## CsThCuPo3 [No. 62]
r²SCAN+rVV10 results
magnetic moment per atom: 0.00 μB/atom

## Ni3Te [P63/mmc]
r²SCAN+rVV10 results
remark: the magnetic order is undecided
magnetic moment per atom: 0.20 μB/atom

## MnTi2O6 [No. 141]
r2SCAN meta-GGA results
remark: the magnetic order is undecided
magnetic moment per atom: 0.00 μB/atom

## VWC [No. 33]
r2SCAN meta-GGA results
magnetic moment per atom: 0.00 μB/atom

## La2Tm3Ru2 [No. 15]
r2SCAN meta-GGA results
remark: 4f moments left out
magnetic moment per atom: 0.00 μB/atom

## Y2BiSb [No. 166]
r2SCAN meta-GGA results
magnetic moment per atom: 0.00 μB/atom

## In4SiTe3Se [Pa-3]
r²SCAN+rVV10 results
magnetic moment per atom: 0.00 μB/atom

## Al2TaN4H2 [No. 166]
r2SCAN meta-GGA results
magnetic moment per atom: 0.00 μB/atom

## Wadsley–Roth Nb12WO33
r2SCAN meta-GGA results
magnetic moment per atom: 0.00 μB/atom

## Sc2Zr3H4S2 [No. 139]
r2SCAN meta-GGA results
magnetic moment per atom: 0.00 μB/atom

## BaFe6Co6Sn6 [No. 147]
r2SCAN meta-GGA results
magnetic moment per atom: 1.43 μB/atom

## MgZn3TeS3 [Pmn21]
r²SCAN+rVV10 results
magnetic moment per atom: 0.00 μB/atom